Computed values

At the rev-vdW-DF2//r²SCAN+rVV10 level, the reaction N(surface) + 3 HF(g) → 3 F(surface) + NH3(g) on rearranged form of amorphous Si3N4 with F and NH, after replacing 2.6 N per nm² by 3 F each (lateral cell area of 1.16 nm²) (remark: not checked against measurements; a rebuilt layer, which a real surface needn't reach; its edge-sharing tetrahedra may be unusually reactive; one patch of a glass that a learned potential made) shows a mean differential reaction energy over the range from zero to this coverage of -3.82 eV and a mean ΔE_rxn from 1.7 nm⁻² up to this coverage of -3.52 eV.
At the ωB97M-V//ωB97X-D3(BJ) level, the unimolecular gas-phase decomposition of SnH(CF3) to SnH + CF3 (remark: not checked against measurements) shows a bond cleavage energy at 0 K of 2.40 eV.
At the PBEsol ΔSCF on r²SCAN+rVV10 geometries level, a surface Ru atom (bonded to H and 9 Ru, and to C of the adsorbate; level with the adsorbate-free surface's top heavy atom; one of 4 alike) beside intact adsorbed RuCp2 on adsorbate-free Ru(0001) (0.99 nm⁻² coverage) (remark: its lab check passed, but had no case like this; partly dissociated, with a bond stretched by over 18%; at best metastable, as a reacted form is lower) shows an EB(Ru 3d5/2) (EF = 0, calibrated to one experimental line) of 279.78 eV and a Ru 3d5/2 binding energy shift relative to the substrate peak of -0.22 eV.
According to r²SCAN + a Boltzmann size-effect model, phi-AgIn2 (I4/mcm) ((001) top surface, current in that plane and perpendicular to [100], single crystal with fully diffuse surfaces) (remark: not checked against measurements; its bulk resistivity comes from a calculation that missed its lab check) has a 295 K resistivity of a square nanowire, 5 nm × 5 nm cross-section of 35.1 uOhm cm, a 295 K resistivity of a square nanowire, 10 nm × 10 nm cross-section of 23.5 uOhm cm and a 295 K resistivity of a square nanowire, 20 nm × 20 nm cross-section of 17.8 uOhm cm.
At the r²SCAN-D4//ωB97X-D3(BJ) level, the reaction BrF2(g) + e⁻ → BrF⁺(g) + F(g) + 2e⁻ (remark: not checked against measurements) shows a thermochemical threshold at 0 K of 13.25 eV.
According to ωB97M-V//r²SCAN+rVV10, the reaction Hf(NEtMe)4 → HfC12H32N4(H)* (in which the surface's O-H bond parts, with what it took from the surface in brackets; Hf(NEtMe)4 = tetrakis(ethylmethylamido)hafnium) at a full inhibitor layer of (dimethylamino)trimethylsilane (bound by SiMe3(NMe2) + H* → SiC3H9* + C2H7N; 2.5 per nm²), less one molecule per cell, on a-HfO2 with an OH site density of 6.7 sites/nm² (lateral cell area: 1.19 nm²) (remark: not checked against measurements; crowded by its periodic images; one patch of a glass that a learned potential made) has a surface reaction barrier starting from the adsorbed state of 0.92 eV.
According to HSE06+rVV10 on r²SCAN+rVV10 geometries, one Sr atom on free-standing monolayer 1H-WS2 with two S vacancies, one in each face and as close as they can be (remark: not checked against measurements) has an energy barrier for passing through the monolayer from the landing site of 8.19 eV.
According to r²SCAN + defect scattering theory, interstitial phosphorus in Mo (molybdenum) (#229) has a residual resistivity per atomic percent in the dilute limit of 11.1 μΩ cm per at.%.
According to r²SCAN+rVV10, polar orthorhombic (Pca21) Hf0.5Zr0.5O2 with La on 3.12% of the cation sites, Gd on 3.12% of the cation sites and compensating vacancies on 1.56% of the O sites (stress-free, one quasi-random Hf15Zr15LaGdO63 cell) (remark: not checked against measurements) has a unit-cell dimension a of 5.272 Å, a b-axis lattice parameter of 5.058 Å and a c-axis lattice constant of 5.098 Å.
According to ωB97M-V/SMD//B3LYP-D4, aqueous-phase Si–Br bond breaking induced by the HF2⁻ ion in SiH2(SiH3)–Br (model cluster for halogen-etched silicon) (3 extra explicit H2O, [etchant] = 1 M, associative pathway) (remark: this method missed its lab check; no saddle was found, so a constrained structure stands in for it) has an electronic energy of transition state 1 (silicon–fluorine bond formation) referenced to the infinitely separated reactants of -23.1 kJ/mol.
At the RPBE//rev-vdW-DF2 level, surface decomposition of Al(CH3)2BrCl* to Al(CH3)2Br* + Cl* on the Al termination of Al3Ti(110) (remark: this method puts whole depositions too far uphill; an adsorbate has partly split) shows a reaction energy with each species adsorbed separately of 0.26 eV.
At the r²SCAN+rVV10 level, a gain peak (mostly the Si-H stretch of SiH bonded to three Si) in the infrared difference spectrum (after less before, reacting groups only, field normal to the surface, 20 cm-1 line width) of the step Si2H6(g) → Si2H5* + H* (at neighbouring atoms of two dimers in one row (bare Si and bare Ge)) on (2×1) reconstruction of clean Si(001) (lateral cell size 2.4 nm²) (remark: the product may have lower forms) shows a harmonic normal-mode frequency of 2148 1/cm.
At the optB88-vdW//rev-vdW-DF2 level, the reaction CH3C(O)NCH* → CH3C(O)NC* + H* on Cu(111) (remark: not checked against measurements) shows a reaction energy with each species adsorbed separately of 0.07 eV.
At the r²SCAN+rVV10 on rescaled rev-vdW-DF2 geometries level, O in place of one N atom in the top plane of the N-terminated ε-TaN(10-11) surface (remark: the same calculation in rev-vdW-DF2 missed its lab check on pure metals) shows a substitution energy (O taken from gaseous H2O minus H2, N returned to gaseous NH3 minus 3/2 H2) of -0.94 eV and a segregation energy ΔE_seg referenced to a like site 4.8 Å beneath the surface (negative values favour this site) of -1.36 eV.
At the scalar-relativistic LDA level, the Cr + Y system (two neutral atoms in free space) (spin-polarized (unrestricted), lowest state found) (remark: unlike r2SCAN's) shows a N↑ − N↓ at 0.3 Å separation of 1.
According to ωB97M(2)//PBE0-D3(BJ), the gas-phase reaction SiMe3(OEt) → SiMe3(OH) + C2H4 (remark: not checked against measurements) has a 298 K reaction enthalpy of 58.4 kJ/mol.